First-principles data

formula, space group, case, theory, remark, result
CdTeMoO6, P-421m, -, PBE+D3(BJ), -, electron effective mass m* 1.61 m₀
monoclinic Ge2BiSbTe5, "Cm, No. 8", -, PET-MAD-S 1.6 (machine-learned potential), -, maximum zone-centre vibrational frequency of the computational cell 160.9 cm^-1
triclinic Sn4HfS7Se3, "P1, No. 1", -, PBE+D3(BJ), -, cell parameter a 3.703 Å; lattice parameter b 8.656 Å; c lattice constant 11.53 Å
B1 CdO, -, "neutral O-site vacancy (VO), cell size N_atoms = 32", DFT-PBE, -, average displacement of first-nearest-neighbor atoms away from the defect site -0.003 Å; largest displacement magnitude among host-lattice atoms 0.020 Å
orthorhombic PdK2O2, "Immm, No. 71", "(010) facet, 10.5 Å thick film", DFT-PBEsol, -, surface energy 0.6 J/m²
hexagonal Ti3Se4, "P63/m, No. 176", "(0001) facet, 8.9 Å thick film", DFT (LDA), -, mean density of states in a window of roughly ±0.2 eV centred on EF 0.838 states/eV per atom
monoclinic Mo2Nb2Se3S3, "Pm, No. 6", -, rVV10, doubtful: it includes the strain energy of another functional's geometry, alloy formation enthalpy from the P21/m parent compounds NbMoSe3 and NbMoS3 13.27 meV per atom
In2GaP2As, Imm2, "(010) surface, 18.4 Å film", HSE06@PBE, -, calculated band gap 1.5 eV
rhombohedral GeSb2Se4, "R3m, No. 160", -, DFT-HSE06, doubtful, calculated smallest direct gap 0.497 eV
ZnSiN2, P3m1, "neutral N vacancy (next to 3 Si and 1 Zn), 36-atom cell", DFT-PBE, "doubtful: the moment doesn't fit the electron count, so bands are partly filled on this k-mesh", calculated E_gap (HOMO-LUMO) 0.000 eV
Al2AsPO8, I-4, "Cd substituting for Al, 1 in 4", DFT-PBEsol, -, cell parameter a 7.312 Å; c lattice constant 15.37 Å; average of the 4 shortest interatomic distances from the doping site 2.126 Å; change in cell volume per atom 6.142 %
L11 CuNi, -, "neutral H interstitial (H_i), cell size N_atoms = 32", DFT-r2SCAN, -, largest displacement magnitude among host-lattice atoms 0.046 Å
orthorhombic Al4Ni3Pt, "Cmmm, No. 65", -, MACE-MPA-0 (machine-learned potential), -, isotropic shear modulus μ (Hill approximation) 52.89 GPa; VRH Young's modulus 144.4 GPa; ν (Hill average) 0.365; longitudinal sound speed in the polycrystalline material 5.627 km/s; transverse elastic wave velocity in the polycrystal 2.597 km/s; Debye temperature derived from elastic moduli 373.5 K
Hf4N3, I4/mmm, "(100) surface, 11.3 Å film", DFT-PBE, -, mean density of states in a window of roughly ±0.2 eV centred on EF 0.486 states/eV per atom
Mn3As2, C2/m, "(010) surface, 3.5 Å film", DFT-PBEsol, -, surface energy 1.3 J/m²
CuCrSe2, R3m, -, DFT-PBE, -, calculated band gap 0.0 eV
Ge3Si3N8, C2, -, DFT-PBEsol, -, calculated largest gap near EF 2.827 eV; calculated E_gap (HOMO-LUMO) 2.827 eV
GaAs, -, "slab model of the (10-10) surface, approximately 10 Å thick, with P on the outermost As sites", DFT (LDA), -, electron affinity χ 4.4 eV
InAlPAs, Cc, "(010) surface, 4.1 Å film", DFT-PBEsol, -, ionization potential 5.6 eV
rhombohedral ZnGeN2, "R3m, No. 160", -, SevenNet-l3i5 (machine-learned potential), -, C44 66.72 GPa
In2AlP3, Imm2, "(010) surface, 12.2 Å film", DFT-PBEsol, -, ⟨dNN⟩ 2.421 Å; slab thickness d between the centres of the outermost atoms 10.39 Å; minimum nearest-neighbour distance 2.359 Å
cubic SnC, "Fm-3m, No. 225", -, DFT-PBE, -, calculated band gap 0.0 eV
tetragonal AgZr2, "I4/mmm, No. 139", "neutral Ag-site vacancy (VAg), cell size N_atoms = 27", DFT-PBE, -, average displacement of first-nearest-neighbor atoms away from the defect site -0.008 Å; largest displacement magnitude among host-lattice atoms 0.078 Å
orthorhombic VTiGe4, "F222, No. 22", "neutral antisite Ti on the vanadium sublattice (Ti_V), cell size N_atoms = 36", AM05, -, mean density of states in a window of roughly ±0.4 eV centred on EF 0.439 states/eV per atom
rhombohedral Tl2O, "R-3m, No. 166", "two-dimensional (2D) nanosheet, 2-layer stack", PBE+D3(BJ), -, electron affinity χ 3.7 eV
monoclinic AgAu5, "C2/m, No. 12", "(110) facet, 10.9 Å thick film", DFT-PBEsol, -, ⟨dNN⟩ 2.784 Å; slab thickness d between the centres of the outermost atoms 9.668 Å; minimum nearest-neighbour distance 2.734 Å
hexagonal MgB2, -, "Cd atom occupying a Mg lattice site (CdMg), 1/8 substitution", DFT-PBE, -, cell parameter a 3.086 Å; c lattice constant 3.563 Å; average of the 12 shortest interatomic distances from the doping site 2.560 Å; change in cell volume per atom 2.057 %
L12 Ir3Zr, -, "(111) facet, 9.2 Å thick film", DFT-PBE, -, mean density of states in a window of roughly ±0.2 eV centred on EF 1.125 states/eV per atom
tetragonal Hf2TiZrC2N2, "P4/mmm, No. 123", "neutral C-site vacancy (VC), cell size N_atoms = 32", DFT-r2SCAN, -, average displacement of first-nearest-neighbor atoms away from the defect site 0.073 Å; largest displacement magnitude among host-lattice atoms 0.110 Å
monoclinic Al3ScGaInN6, "Cm, No. 8", -, DFT-PBEsol, -, ρ 4.572 g/cc; ⟨dNN⟩ 1.930 Å; cell parameter a 11.93 Å; lattice parameter b 3.240 Å; c lattice constant 7.623 Å; conventional-cell β 103.5 degrees
Zn4SeS2Te, Amm2, -, DFT-PBEsol, -, incompressibility 66 GPa
tetragonal Tl2SbBi, "P4/mmm, No. 123", "S atom occupying a Bi lattice site (SBi), 1/8 substitution", optB88-vdW, -, mean density of states in a window of roughly ±0.4 eV centred on EF 0.518 states/eV per atom